Computed values

| crystal | symmetry | case | functional | remark | result |
|---|---|---|---|---|---|
| amorphous In-Ga-Zn oxide (In:Ga:Zn = 2:2:1) | - | In atom (bonded to 5 O at 2.07 to 2.31 Å), defect-free, quenched sample 1 | r2SCAN meta-GGA | such values missed their lab check, which had only other elements; a learned potential made the glass | ¹¹⁵In quadrupolar coupling constant C_Q -224 MHz; asymmetry ηQ of the quadrupole coupling tensor 0.75 |
| the reaction HI* → H* + I* on Si-terminated hexagonal MoSi2(10-11) | - | - | r2SCAN+rVV10//rev-vdW-DF2 | not checked against measurements; the surface itself rearranges | energy of reaction with all species adsorbed separately -1.94 eV |
| N2O/α-Al2O3(0001) adsorption system, bare surface | - | coverage 0.73 per nm², intact | ωB97M-V//r2SCAN+rVV10 | - | electronic adsorption energy ΔE_ads, exothermic negative -0.78 eV |
| amorphous SiO2 surface at a coverage of 4.1 OH per nm² | - | C atom (bonded to 2 H, N and C; C-N 1.50 Å, C-C 1.52 Å) of intact adsorbed Hf(NEtMe)4, coverage 0.69 per nm² | r2SCAN ΔSCF on r2SCAN+rVV10 geometries | not checked against measurements; one small patch, and a learned potential made the glass; the surface is metastable, as it has a lower form; at best metastable, as a reacted form is lower | C 1s binding energy shift relative to C bonded to 2 H, N and C in gas-phase Hf(NEtMe)4 0.64 eV; initial-state part of the C 1s shift (relative to C bonded to 2 H, N and C in gaseous Hf(NEtMe)4) 1.30 eV; final-state (screening) part of the C 1s shift (relative to C bonded to 2 H, N and C in gaseous Hf(NEtMe)4) -0.66 eV |
| gas-phase reaction AlMe2(NCO) → AlMe2 + NCO | - | - | ωB97M-V//PBE0-D3(BJ) | not checked against measurements | bond dissociation enthalpy at 298 K 535.4 kJ/mol; Gibbs free energy of reaction at 298 K and 1 bar 489 kJ/mol; Gibbs free energy of reaction at 500 K and 1 bar 455 kJ/mol; Gibbs free energy of reaction at 700 K and 1 bar 421 kJ/mol |
| a-HfO2 with a surface OH coverage of 6.7 per nm² | - | full inhibitor layer of pyrrole (bound by pyrrole + OH* → C4H4N* + H2O), 1.19 nm² cell, 3.3 molecules per nm² | rev-vdW-DF2//r2SCAN+rVV10 | r2SCAN+rVV10 missed its lab check on layers' densities and losses; one patch of a glass that a learned potential made; the full layer is unfavourable at 200 °C and 100 Pa | average reaction energy per molecule 0.49 eV; re-adsorption reaction energy of the least strongly bound molecule 0.53 eV |
| YPdAl | Pnma | r2SCAN structure, axes b < a < c | LAK + Boltzmann transport with a constant relaxation time | the same calculation in r2SCAN missed its lab check on Hall coefficients for a constant mean free path; a component's sign depends on the scattering that is assumed | ordinary low-field Hall coefficient RH for B ∥ a at 295 K (negative for electrons) 1.35 ×10⁻¹⁰ m³/C; ordinary low-field Hall coefficient RH for B ∥ b at 295 K (negative for electrons) -9.61 ×10⁻¹⁰ m³/C; low-field ordinary Hall coeff. (295 K, B ∥ c, n-type negative) 4.08 ×10⁻¹⁰ m³/C; directionally averaged low-field Hall coefficient R0 at T = 295 K -1.39 ×10⁻¹⁰ m³/C |
| Si segregant at the N-terminated Cu(111)/TiN(111) coincidence interface | - | one solute atom per 0.66 nm², matched at 4:3 surface cells, rotated by 30°, TiN strained by -2.4% and -2.4% | r2SCAN meta-GGA | not checked against measurements; an idealized interface, with no sites tried inside the TiN | solute free-surface segregation energy, TiN fracture surface vs bulk Cu substitutional site (negative if favourable) -1.60 eV |
| a-InGaZnO (In:Ga:Zn = 1:1:2) | - | Zn atom (bonded to 4 O at 1.93 to 2.09 Å) (the lower in coupling of 2 such), defect-free, quenched sample 6 | r2SCAN meta-GGA | such values missed their lab check; a learned potential made the glass | ⁶⁷Zn C_Q 18.3 MHz; asymmetry ηQ of the quadrupole coupling tensor 0.37 |
| gas-phase electron-impact dissociative ionization TiClBr3 + e⁻ → Br⁺ + TiClBr2 + 2e⁻ | - | - | PBE0-D3(BJ)//ωB97X-D3(BJ) | not checked against measurements | Eth (thermochemical, 0 K) 14.90 eV |
| HF/m-ZrO2(-111) at a coverage of 3.0 HF per nm², starting from the clean surface | - | 1.33 nm² cell | r2SCAN+rVV10 | a rebuilt layer, which a real surface needn't reach | q_H from Bader charge analysis, averaged over added H with 1 O in the first coordination shell 0.62 e; mean bonded H-O interatomic distance, added H attached to 1 O 0.971 Å |
| gaseous Y(MeCp)3 | - | name: tris(methylcyclopentadienyl)yttrium | ωB97M-V//ωB97X-D3(BJ) | not checked against measurements | vertical ionization energy 7.10 eV; AIE 6.94 eV |
| wurtzite GaN with Gd on 16.7% of the cation sites | - | (0001) film at +3% biaxial strain, one quasi-random Ga40Gd8N48 cell | r2SCAN+rVV10 | not checked against measurements | thickness-mode electromechanical coupling coefficient kt² 8.7 % |
| an intermediate of the gas-phase ligand exchange IrCp(CO)2 + AlH3 → IrH(CO)2 + AlH2Cp | - | singlet, with both the old and the new bonds | ωB97X-D3(BJ) | - | aluminum–carbon distance for the bond that the reaction forms 2.13 Å; aluminum-carbon bond order from Mayer analysis for the bond that the reaction forms 0.82 |
| gaseous MoMe(CO)2 | - | name: dicarbonyl(methyl)molybdenum | binary-encounter-Bethe (BEB) theory on Hartree-Fock orbitals with an ωB97M-V threshold | not checked against measurements; Hartree-Fock's electronic state may differ from DFT's | ionization rate constant Kiz for Maxwellian electrons at Te = 2 eV 8.7e-16 m³/s; ionization rate constant Kiz for Maxwellian electrons at Te = 3 eV 4.9e-15 m³/s; ionization rate constant Kiz for Maxwellian electrons at Te = 5 eV 2.4e-14 m³/s; ionization rate constant Kiz for Maxwellian electrons at Te = 10 eV 1.1e-13 m³/s |
| LaTe3 | Cmcm | r2SCAN structure, axes a < c < b | HSE06 + Boltzmann transport with a constant mean free path | not checked against measurements; without dispersion, so weakly bound layers or chains may lie too far apart | orbital contribution to the transverse MR ratio (3-axis avg., B·λ = 100 T·nm) 2.4 %; orbital contribution to the transverse MR ratio (3-axis avg., B·λ = 1000 T·nm) 97 %; orbital Δρ/ρ (B ∥ I, three-axis average, Bℓ = 100 T nm) 0.49 %; orbital Δρ/ρ (B ∥ I, three-axis average, Bℓ = 1000 T nm) 14 % |